Calculations on Al3Pd2 (space group P-3m1) (on the lattice of Al3Ni2) with GGA-PBEsol yield a density of states within about 0.2 eV of the Fermi level of 0.205 states/eV per atom, a Drude plasma energy (mean over directions) of 6.265 eV, a Drude plasma energy (in the basal plane) of 6.678 eV, a Drude plasma energy (along c) of 5.343 eV, a resistivity times mean free path, ρλ (mean over directions) of 12.86 10⁻¹⁶ Ω m² and a resistivity times mean free path, ρλ (in the basal plane) of 11.37 10⁻¹⁶ Ω m².
With AM05, we obtain for monoclinic Pd₂Ni₂GeSi₃ (space group Pm) a density of states within about 0.2 eV of the Fermi level of 0.302 states/eV per atom.
Calculations on C15 MgZn₂ (space group Fd3̄m) with r2SCAN meta-GGA yield a density of states within about 0.2 eV of the Fermi level of 0.212 states/eV per atom.
Calculations on hexagonal ScNbSe₄ (space group P6̄m2) with optB88-vdW yield a density of states within about 0.2 eV of the Fermi level of 1.138 states/eV per atom.